LAK on r2SCAN+rVV10 geometries run on 2H-WS2 (P63/mmc) with Sb on 6.25% of the S sites (2.3×10²¹ cm⁻³), bulk layered crystal, periodic array of neutral dopants, at the undoped r2SCAN+rVV10 lattice, no spin-orbit coupling (remark: not checked against measurements; its carriers are neither clearly free nor bound) finished: share of the conduction band edge on Sb = 3.4 %, spin splitting of the conduction band edge (minority minus majority) = 0.032 eV